Calculated properties

formula & case & functional & remark & result \\
\hline
amorphous mixed oxide of indium, gallium and zinc in the atomic proportions 2:3:1 & O atom (bonded to 3 In; 1.81 Å from the defect) at interstitial H (charge -1; as a hydroxyl; nearest metals In at 2.6 Å, In at 2.7 Å, In at 2.7 Å, In at 2.8 Å and In at 2.9 Å) & r2SCAN meta-GGA & such values missed their lab check; a learned potential made the glass; it may ionize in a larger cell; metals trap two of the electrons, and in HSE06 such forms are almost never as stable as charge +1; includes a lasting rearrangement of the glass & NQCC C_Q for ¹⁷O 3.75 MHz; asymmetry η$_Q$ of the quadrupole coupling tensor 0.89 \\
amorphous mixed oxide of indium, gallium and zinc in the atomic proportions 3:1:2 & O atom (bonded to 1 Ga and 2 Zn; 3.49 Å from the defect) at interstitial H (charge -1; as H on metal; nearest metals Ga at 1.7 Å, In at 1.9 Å, In at 2.3 Å, Zn at 3.2 Å and Ga at 3.5 Å) & HSE06 on r²SCAN geometries & such values missed their lab check; a learned potential made the glass; usually not the lowest form at this charge & NQCC C_Q for ¹⁷O 4.41 MHz \\
amorphous mixed oxide of indium, gallium and zinc in the atomic proportions 4:1:1 & O atom (bonded to 2 In and 1 Zn; 3.68 Å from the defect) at interstitial H (charge +1; as a hydroxyl; nearest metals In at 2.6 Å, In at 2.7 Å, In at 2.7 Å, In at 3.0 Å and In at 3.1 Å) & HSE06 on r²SCAN geometries & such values missed their lab check; a learned potential made the glass; the sign means little, as η is near 1 & NQCC C_Q for ¹⁷O 5.27 MHz \\
amorphous Ga-Zn oxide (Ga:Zn = 2:1) & O atom (bonded to 2 Ga and 1 Zn; 3.39 Å from the defect) at interstitial H (charge -1; as a hydroxyl; nearest metals Ga at 2.4 Å, Zn at 2.4 Å, Zn at 2.5 Å, Ga at 3.0 Å and Ga at 3.4 Å) & r2SCAN meta-GGA & such values missed their lab check; a learned potential made the glass; metals trap two of the electrons; includes a lasting rearrangement of the glass & NQCC C_Q for ¹⁷O 5.23 MHz; asymmetry η$_Q$ of the quadrupole coupling tensor 0.27 \\